Calculations on TaCoRh (C2/m) with DFT-PBEsol yield a density of 13.97 g/cm³, a mean distance to the nearest neighbour of 2.567 Å, a mean distance from Rh to its 12 nearest neighbours of 2.680 Å and a mean distance from Co to its 12 nearest neighbours of 2.683 Å.
Calculations on RbNaZn2Sb2 (P-3m1) with DFT-PBEsol yield a volume of 28 Å³/atom.
With PBEsol+DMFT, we obtain for ZrPdGe2 (P4/nmm) (fixed ZrAuGe2 cell) a calculated band gap of 0.0 eV.
Calculations on CaRhO6Br (P312) with SevenNet-0 (machine-learned potential) (remark: without LO-TO splitting) yield a highest zone-center phonon frequency of 585 cm-1.
Calculations on pyrite-type ZnO2 with DFT-PBEsol yield a volume of 10 Å³/atom.
Calculations on Sn2OFBr (Cmme) with DFT-r2SCAN yield a volume of 20 Å³/atom.
Calculations on wurtzite MgSe (P63mc) (+1.5% biaxial strain in the (11-20) plane, other dimensions held) with r2SCAN+rVV10 yield a calculated band gap of 3.2 eV. When unstrained MgSe (zincblende, F-43m) is measured, the band gap is 4.0 eV.
Calculations on ScTi2N3 (P-3m1) (fixed ScHf2N3 cell) with SOGGA yield a density of states within about 0.2 eV of the Fermi level of 0.375 states/eV per atom.
Calculations on HfWTi2C4 (R3m) with DFT-PBEsol (remark: without LO-TO splitting) yield a highest zone-center phonon frequency of 724 cm-1.
Calculations on Ti2CuAg3 (P-6m2) (+1.5% biaxial strain in the (11-20) plane) with EAM (force field) (remark: without LO-TO splitting) yield a highest zone-center phonon frequency of 272 cm-1.
Calculations on ZnGaSnBi2Sb (Imm2) with DFT (LDA) (remark: doubtful) yield a density of states within about 0.4 eV of the Fermi level of 0.176 states/eV per atom.
With PET-OMAD-S (machine-learned potential), we obtain for Ti2MoAl (Fm-3m) a volume of 15 Å³/atom.